crystal & space group & system & method & DOS near EF (about ±0.4 eV) [states/eV per atom] \\
\hline
In3NAsSb & Imm2 & S substituting for N, 1 in 5 & r2SCAN+SOC & 0.135 \\
HfNi₆Ge₆ & P6/mmm, No. 191 & - & vdW-DF-cx & 0.588 \\
NbW₃Mo₂ & P4/mmm, No. 123 & neutral W vacancy (V_W) (next to 4 Mo and 4 W), 24-atom simulation cell & HSE06 hybrid DFT & 0.500 \\
Hf₃NbS₈ & P3̄m1, No. 164 & Br atom occupying a S lattice site (Br_S) (site 3 of 4), 1 in every 24 substituted & optB88-vdW & 0.321 \\
La3NiCu3 & P-1 & Ag substituting for Cu (next to 2 Cu), 1 in 12 & HSEsol & 0.543 \\
SrPt₃ & R3̄m, No. 166 & neutral Pt vacancy (V_Pt) (site 2 of 3), 36-atom simulation cell & HSE06 hybrid DFT & 0.425 \\
Ba2CoNaN & P4/mmm & - & DFT (PBEsol) & 0.561 \\
MoPtNi₂ & I4/mmm, No. 139 & neutral Pt vacancy (V_Pt), 32-atom simulation cell & HSE06 hybrid DFT & 0.553 \\